According to SevenNet-l3i5 (machine-learned potential), Sn on the Hf site (next to 2 C and 4 N) in tetragonal Hf₃CN₂ [P4/mmm, No. 123] (1 out of 24) has a substitution energy of 5.6 eV. At the evGW0@r2SCAN level, Ca on the Mg site in tetragonal NaMgSb (sodium magnesium antimonide) [P4/nmm, No. 129] (1 out of 16) shows a computed widest gap near the Fermi level of 1.780 eV and a computed gap between filled and empty levels of 1.780 eV.